1. monoclinic BiVO₅ in C2/c, No. 15: r2SCAN volumetric mass density 5.14 g/cm^3, decomposition energy ΔEd (compound minus competing phases) 203 meV/atom, cohesion energy 4.64 eV atom⁻¹
2. hexagonal V₆N₇ in P6̄m2, No. 187: r2SCAN volumetric mass density 6.08 g/cm^3, decomposition energy ΔEd (compound minus competing phases) 81 meV/atom, cohesion energy 5.91 eV atom⁻¹, density of states at the Fermi level 0.35 per eV per atom
3. Mo2NiB2 in Immm: r2SCAN volumetric mass density 8.85 g/cm^3, decomposition energy ΔEd (compound minus competing phases) -24 meV/atom, cohesion energy 6.14 eV atom⁻¹, density of states at the Fermi level 0.35 per eV per atom; vs measured: density 8.4 g/cm³
4. orthorhombic Sr₂Ca₂YbC₃P₂ in Pnma, No. 62: r2SCAN volumetric mass density 4.30 g/cm^3, decomposition energy ΔEd (compound minus competing phases) 60 meV/atom, cohesion energy 4.69 eV atom⁻¹
5. trigonal TlAl₂S₃ in P3̄m1, No. 164: r2SCAN volumetric mass density 4.22 g/cm^3, decomposition energy ΔEd (compound minus competing phases) 97 meV/atom, cohesion energy 3.99 eV atom⁻¹, density of states at the Fermi level 0.16 per eV per atom
6. cubic Pb₃₁BiTe₃₂ in Pm3̄m, No. 221: r²SCAN+rVV10 volumetric mass density 8.14 g/cm^3, decomposition energy ΔEd (compound minus competing phases) 11 meV/atom, cohesion energy 3.26 eV atom⁻¹, density of states at the Fermi level 0.15 per eV per atom
7. orthorhombic Na₃HI₂ in Cmcm, No. 63: r2SCAN volumetric mass density 3.08 g/cm^3, decomposition energy ΔEd (compound minus competing phases) 37 meV/atom, cohesion energy 2.39 eV atom⁻¹
8. monoclinic Li₃Zr₂Ir₄Te₁₂ in P2/m, No. 10: r²SCAN+D4 volumetric mass density 8.00 g/cm^3, decomposition energy ΔEd (compound minus competing phases) 36 meV/atom, density of states at the Fermi level 0.21 per eV per atom
9. MgBeSi2P4 in I-4: r2SCAN volumetric mass density 2.36 g/cm^3, decomposition energy ΔEd (compound minus competing phases) 52 meV/atom, cohesion energy 3.99 eV atom⁻¹
10. PbCu23GeAs7S32 in Cm: r2SCAN volumetric mass density 4.58 g/cm^3, decomposition energy ΔEd (compound minus competing phases) 66 meV/atom, cohesion energy 3.56 eV atom⁻¹, density of states at the Fermi level 0.28 per eV per atom
11. Mo3Fe3GeP2 in P-62m: r2SCAN volumetric mass density 8.52 g/cm^3, cohesion energy 4.88 eV atom⁻¹, density of states at the Fermi level 0.618 per eV per atom
12. rhombohedral AgAlF₆ in R3̄, No. 148: r²SCAN+rVV10 volumetric mass density 4.53 g/cm^3, decomposition energy ΔEd (compound minus competing phases) 52 meV/atom, cohesion energy 4.02 eV atom⁻¹
13. InVO4 in Cmcm: r²SCAN+rVV10 volumetric mass density 4.77 g/cm^3, decomposition energy ΔEd (compound minus competing phases) -57 meV/atom, cohesion energy 5.48 eV atom⁻¹; vs measured: InVO4 (phase not stated): density 4.61 g/cm³ (crystalline phase)
14. monoclinic Sn₃GeO₈ in P2₁/c, No. 14: r2SCAN volumetric mass density 6.79 g/cm^3, decomposition energy ΔEd (compound minus competing phases) 24 meV/atom, cohesion energy 4.87 eV atom⁻¹
15. monoclinic Li₃Zr₁₂O₈N₈ in P2/m, No. 10: r2SCAN volumetric mass density 6.11 g/cm^3, decomposition energy ΔEd (compound minus competing phases) 93 meV/atom, cohesion energy 6.74 eV atom⁻¹, density of states at the Fermi level 0.32 per eV per atom
16. orthorhombic HfZr₃N in Pmn2₁, No. 31: r2SCAN volumetric mass density 8.06 g/cm^3, decomposition energy ΔEd (compound minus competing phases) 17 meV/atom, cohesion energy 6.47 eV atom⁻¹, density of states at the Fermi level 0.61 per eV per atom